With DFT-r2SCAN, we obtain for ZnSnSiO5 in Pnnm a density of 4.68 g/cm³ and a cohesive energy of 5.09 eV/atom.
With DFT-r2SCAN, we obtain for a He<sub>i</sub> center in Y<sub>4</sub>Pd<sub>7</sub>Pt<sub>8</sub> in P4/m, tetragonal (remark: in a cell of 38 atoms) a binding energy of one added He atom of -1.12 eV and a volume that one added He atom takes up of 3.4 Å³.
Calculations on the (010) surface of ZnBe8(SeO5)(SeO4)8 in P1 with DFT-r2SCAN (remark: perhaps lowered by a distortion) yield a surface energy of 0.77 J/m².
Calculations on Ni<sub>5</sub>Pt<sub>3</sub>O<sub>12</sub> in R-3, rhombohedral with DFT-r2SCAN yield a density of 8.79 g/cm³, an energy above competing phases of 21 meV/atom and a cohesive energy of 4.62 eV/atom.